First-principles data

Pd6GeSi2 (space group P3), neutral Si vacancy (site 1 of 2), 27-atom cell by r²SCAN+rVV10 -> density of states within about 0.4 eV of the Fermi level 0.329 states/eV per atom
Cu (copper) by LDA -> density of states within about 0.4 eV of the Fermi level 0.277 states/eV per atom